DFT results

| Crystal | Symmetry | Case | Method | Result |
|---|---|---|---|---|
| crawfordite (Na<sub>3</sub>SrCO<sub>7</sub>P) | - | - | DFT (r2SCAN) | electron band mass 0.58 mₑ |
| Sn<sub>2</sub>PdSr<sub>2</sub>O<sub>8</sub> | C2/m, no. 12 | - | DFT (r2SCAN) | electron density-of-states effective mass 2.8 mₑ; effective density of states in the conduction band at 300 K 1.2e+20 cm⁻³; energy offset of the second conduction band from the first 0.31 eV; hole effective mass m<sub>h</sub>* 14 mₑ; effective hole mass for density of states calculations 18 mₑ; effective density of states at the valence band edge at 300 K 1.8e+21 cm⁻³ |
| Sn<sub>2</sub>PtPd<sub>3</sub>La<sub>2</sub> | P3m1, no. 156 | 119Sn Mössbauer spectrum | DFT (r2SCAN) | average isomer shift relative to CaSnO<sub>3</sub> or SnO<sub>2</sub> 1.65 mm/s |
| RhTa<sub>2</sub>Te<sub>6</sub> | C2/m, no. 12 | - | r²SCAN+rVV10 | ρ × λ (worst axis) 69.9 ×10⁻¹⁶ Ω m² |
| Al<sub>2</sub>BiBO<sub>6</sub> | C2/c, no. 15 | - | r²SCAN shifted to the HSE06 gap + SOC | photon energy at which the direct absorption coefficient reaches 1 μm⁻¹ 4.35 eV; calculated optical absorption onset relative to E<sub>g</sub> 0.20 eV; photon energy at which the direct absorption coefficient reaches 10 μm⁻¹ 4.58 eV; direct-transition absorption coefficient α(589 nm) 0.00 per μm; photovoltaic efficiency limit of a 0.5 μm film from direct optical transitions 0.0 % |
| ZrScSe<sub>2</sub> | Imm2, no. 44 | - | DFT (r2SCAN) | ⟨ε<sub>2</sub>^inter⟩ (800–2500 nm) 16 |
| SnBa<sub>4</sub>TeBr<sub>2</sub> | P2/m, no. 10 | - | hybrid DFT (HSE06) | calculated E<sub>gap</sub> 0.00 eV |
| FrSbAs<sub>2</sub>O<sub>8</sub> | P-3, no. 147 | - | DFT (r2SCAN) | electron effective mass in the ab plane 0.54 mₑ; electron effective mass along the c axis 1.0 mₑ |